Simulation summary

Within PBEsol, a (001) film of CoNi (about 8 Å thick ({10-11} on the underlying hexagonal axes), with Fe for the outermost Co) is found to have a net magnetic moment of 1.44 μB per atom.

Within r²SCAN, a (0001) film of Co (about 15 Å thick, with Cu for the outermost Co) is found to have a net magnetic moment of 1.66 μB per atom.

an intermetallic Pd2Ni(100) slab (C2/m) (film 9.8 angstroms in thickness) was studied in TASK, where its net magnetic moment equals 0.51 μB per atom.

Within r²SCAN, intermetallic Hf4MnFe3 (P4/mmm) is found to have a net magnetic moment of 0.05 μB per atom.

Within PBEsol+SOC, the (110) surface plane of yttrium vanadium oxide (Y2V2O7) (C2/m) (film 5.3 angstroms in thickness) is found to have a net magnetic moment of 0.18 μB per atom.

The (010) surface of NpPt (Cmcm) (20.6 Å film) was studied in r²SCAN (remark: doubtful: the cells may be in different spin or electronic states, so their differences needn't come from the stated change), where its net magnetic moment equals 2.00 μB per atom.

Ni4Au3 (I4/mmm) was studied in r²SCAN, where its net magnetic moment equals 0.37 μB per atom.

Within HSE06, intermetallic TiFe2Al5 (I4/mmm) is found to have a net magnetic moment of 0.63 μB per atom.

The (11-20) surface of CoCu3 (P-6m2) (7.5 Å film) was studied in PBEsol, where its net magnetic moment equals 0.42 μB per atom.

Within HSE06, hafnium vanadium oxide (HfVO4) (C2/m) is found to have a net magnetic moment of 0.17 μB per atom.

intermetallic TiCo (P4/mmm) was studied in r²SCAN, where its net magnetic moment equals 0.44 μB per atom.

Within LDA, a two-dimensional structure of calcium manganese chloride (CaMnCl4) (P2/m) (2 ML) is found to have a net magnetic moment of 0.83 μB per atom.

Within r2SCAN+rVV10, a sheet of MnS2 (P-3m1) (1 layer) is found to have a net magnetic moment of 1.00 μB per atom.

Within PBEsol+SOC, GeMn6Nb4Si (P-3m1) is found to have a net magnetic moment of 0.50 μB per atom.

an intermetallic Ti2FeIr(110) slab (Fm-3m) (film 6.4 angstroms in thickness) was studied in rMS-RPBEl (remark: doubtful), where its net magnetic moment equals 0.09 μB per atom.

Within r²SCAN, AlC8Co2FeMn4 (C2) is found to have a net magnetic moment of 0.43 μB per atom.